Calculated properties

According to r²SCAN, a Mo1 Ni1 P2 Sr1(100) slab in I-4m2 (5.8 Å film) has a surface energy of 1.53 J/m2. According to r²SCAN, neutral interstitial vanadium in Ba3 Hf2 O9 V1 in P-3m1 (30-atom cell, from the pure elements) (remark: doubtful) has an energy of formation of 3.41 eV. According to SOGGA, the (100) surface of MnCoZn2 in I4/mmm (5.5 Å film) has a net magnetization of 1.19 μB/atom. At the r²SCAN level, a Hf-for-Ca substitution (Hf_Ca) in Au2 Ca1 Mg2 in I4/mmm (1 in 5) shows an electronic density of states near the Fermi level (within about 0.4 eV) of 0.443 states/eV per atom.